orthorhombic NiTaO(PO4)2 (space group Pnma, no. 62) by r²SCAN+U => sizes of spin moments (with spin-orbit coupling, Ni) 1.80 μB
orthorhombic bismuth neptunium molybdenum oxide Bi2NpMoO8 (space group Cmmm, no. 65) by r2SCAN => sizes of spin moments (with spin-orbit coupling, Np) 2.44 μB
Co2Te3O7(SeO3) (space group Pnma) by r²SCAN+U => sizes of spin moments (with spin-orbit coupling, Co) 2.59 μB
monoclinic cesium strontium neptunium oxide Cs2Sr2NpO6 (space group C2/m, no. 12) by r²SCAN+U => sizes of spin moments (with spin-orbit coupling, Np) 0.99 μB, net spin moment (with spin-orbit coupling) 0.94 μB per formula unit
orthorhombic SrGdCuTeS2 (space group Cmcm, no. 63) by r²SCAN+rVV10 => sizes of spin moments (with spin-orbit coupling, Gd) 6.94 μB
tetragonal HfCoBN (space group P4/nmm, no. 129) by r2SCAN => sizes of spin moments (with spin-orbit coupling, Co) 0.24 μB
monoclinic cesium bismuth plutonium telluride Cs3BiPu2Te6 (space group C2/m, no. 12) by r²SCAN+rVV10 => sizes of spin moments (with spin-orbit coupling, Pu) 4.80 μB
NiIr3 (space group I4/mmm) by r2SCAN => sizes of spin moments (with spin-orbit coupling, Ni) 0.70 μB, sizes of spin moments (with spin-orbit coupling, Ir) 0.19 μB, net spin moment (with spin-orbit coupling) 1.21 μB per formula unit